Calculations on the reaction [C2H5O]* + Hf(MeCp)2Me(OMe) → Me* + [C2H5O]Hf(MeCp)2(OMe) (Hf(MeCp)2Me(OMe) = methoxo(methyl)bis(methylcyclopentadienyl)hafnium) at a full inhibitor layer of ethanol (bound by EtOH + OH* → C2H5O* + H2O; 5.9 per nm²), less one molecule per cell, on non-crystalline HfO2 with 6.7 surface OH groups per square nanometer (1.19 nm² periodic slab, gas held at 10 Pa) with transition-state theory on r2SCAN+rVV10 (remark: not checked against measurements; from a constrained structure, not a true saddle; one patch of a glass that a learned potential made; with estimated vibrations) yield a log10 of the forward prefactor in s⁻¹ at 250 °C, with the adsorbed state as the initial state of 10.8 and a base-10 logarithm of the unimolecular rate constant from the adsorbed state in s⁻¹ at 250 °C of -16.0.